## IrNb [No. 123], iridium-site antimony, 1-in-16 replacement
hybrid DFT (HSE06) results
density of electronic states g(E) within roughly 0.4 eV on either side of the Fermi level: 0.569 states/eV per atom

## AtFr [No. 221]
DFT-PBEsol results
bulk modulus: 12 GPa

## AlAs3Ga3P [No. 25]
DFT-PBEsol results
hole conductivity effective mass (directional harmonic mean): 0.150 m_0

## PtSc6Se2(10-10) slab [No. 189], 19.4 Å thick layer
r2SCAN+SOC results
work function: 3.31 eV

## Cd3MgTe5Zn(11-20) slab [No. 160], 4.5 Å thick layer
hybrid DFT (HSE06) results
electron affinity: 3.06 eV

## La2LuO6Y [No. 14]
hybrid DFT (HSE06) results
a-axis lattice constant: 5.838 Å
lattice constant b: 6.040 Å
lattice parameter c: 10.28 Å

## ZrWMo2S8 [P-6m2], Re substituting for Mo, 1 in 6
DFT-PBEsol results
remark: doubtful: it includes the strain energy of another functional's geometry
substitution energy E_sub: 1.50 eV

## Fe4MoTa(10-10) slab [No. 164], 4.0 Å thick layer
DFT-PBEsol results
net magnetic moment μ: 1.07 μ_B/atom

## ScSe2 [No. 2], freestanding sheet, 1-layer
SCAN+rVV10 results
CBM effective mass: 0.89 m_0

## Ge4SiSn7 [No. 156], neutral tin vacancy (site 7 of 7), supercell size: 36 atoms
hybrid DFT (HSE06) results
density of electronic states g(E) within roughly 0.4 eV on either side of the Fermi level: 0.211 states/eV per atom

## Cu2O3Sr [No. 65], oxygen-site carbon (6-fold site), 8.33% C doping
AM05 results
density of electronic states g(E) within roughly 0.4 eV on either side of the Fermi level: 0.429 states/eV per atom

## Si(1 1 0) slab [No. 12], H-capped slab of thickness 10.8 Å
HISS results
electron affinity: 3.14 eV

## Al3Nb2Rh [No. 194]
MS1 results
calculated bandgap energy: 0.00 eV

## AlIn2Sc5(1 0 0) slab [No. 139], 8.9 Å thick layer
r2SCAN+D3(BJ)-ATM results
work function: 3.54 eV

## Ti5Si [R32]
DFT-PBEsol results
density of electronic states g(E) within roughly 0.4 eV on either side of the Fermi level: 0.990 states/eV per atom

## HgMgTe3Zn [No. 8], mercury-site copper, 1-in-6 replacement
DFT-PBEsol results
substitution energy E_sub: 0.75 eV